crystal; system; theory; remark; Ir-C bond length in the transition state (breaking bond) [Å]; abs(ν_imag) at the TS, rigid slab [cm-1]; Q_ads^TS (Bader, net) [e]; change in forward activation energy on including zero-point energy [eV]
reaction Ir(C2H4)2(Cp)* → Ir(C2H4)2* + (Cp)* on Ir(111) precovered with 5.6 NH per nm²; A = 1.61 nm²; rev-vdW-DF2; "counts from the reactant's rearranged layer; the search may have missed a lower arrangement of the layer; a lower path, on which other bonds change too, may exist; the saddle is mainly another motion than the bond's breaking"; 2.20; 36; -0.01; -0.06